First-principles data

- TeAsI (P2_1/m): HSE06+D3 shortest distance from Te to another atom 2.687 Å